Computed values

Within r2SCAN+rVV10, the ligand transfer F* + Zn(C2H5)2 → C2H5* + ZnF(C2H5), which hands C2H5 to a top Ga atom (originally bonded to 3 F and 2 O) on F-terminated β-Ga2O3(010) (11.6 F/nm²) (1.37 nm² supercell) (remark: the product has a lower form; the surface is metastable, as it has a lower form) is found to have a length of the newly formed C-Ga bond in the product of 1.96 Å.